{"compound": "orthorhombic LaYbO3", "space_group": "Pnma, orthorhombic", "method": "r2SCAN meta-GGA", "mass per unit volume [g/cm³]": 8.10, "decomposition energy (negative if stable) [meV atom⁻¹]": -1, "E_coh per atom [eV/atom]": 6.47}
{"compound": "orthorhombic Cs5AgTe2Se", "space_group": "Cccm, orthorhombic", "method": "r2SCAN meta-GGA", "E_form [eV/atom]": -1.0}